PBE0 gives orthorhombic Ge2N2O [Cmc21] a calculated electronic band gap of 4.7 eV.